{"formula": "orthorhombic Al1 B2 In1 P1 Sb3", "sg": "Pmm2", "xc": "PET-MAD-S 1.6 (machine-learned potential)", "aggregate compressional wave velocity VP [km s⁻¹]": 4.773, "transverse wave speed cT in a polycrystalline solid [km s⁻¹]": 2.630, "ΘD (elastic) [K]": 310.0}